Calculated properties

According to LAK on r2SCAN geometries, an In atom (bonded to 5 O; to 6 O without the defect; 2.62 Å from the defect) at an O vacancy (charge +2; the missing O was bonded to 2 In and 2 Ga; nearest metals In at 2.3 Å, Ga at 2.5 Å, In at 2.6 Å, Ga at 3.0 Å and Ga at 3.3 Å) in low-density amorphous InGaZnO<sub>4</sub> (5.53 g/cm³) (remark: such values missed their lab check, which had only other elements; a learned potential made the glass) has a ¹¹⁵In quadrupolar coupling constant C_Q of 141 MHz.